Computed values

HfSe2SnTe2, two-dimensional (2D) nanosheet by r2SCAN => work function Φ 5.6 eV
Cu2GaO4Sc (space group P-3m1) by r2SCAN => volume 12 Å³ per atom
ordered Mg0.5Zn0.5Se (space group R3m), under uniaxial strain of +1.5% in the [0001] direction by PET-OMAD-S+D3(BJ) (machine-learned potential) => volume 24 Å³ per atom
CGe7 (space group P3m1) by PET-OMat-S (machine-learned potential) => bulk modulus 66 GPa
CsCl-type RuSi (space group Pm-3m) by PET-OMat-S (machine-learned potential) => volume 13 Å³ per atom
InNPTl (space group R3m), at 1.5 gigapascals by PBE+D3(BJ) (remark: doubtful) => avg. Fermi velocity vF 3.933 10⁵ m/s
Au3Se2 (space group P-421m) by PET-OMat-S (machine-learned potential) => formation energy from the elements 0.1 eV atom⁻¹
GePtZr (space group F-43m) by PBEsol => formation energy from the elements -1.0 eV atom⁻¹